| formula | space group | functional | bulk modulus K [GPa] |
|---|---|---|---|
| GaAlPd₅Cd | No. 107 | PET-OMat-S (machine-learned potential) | 133 |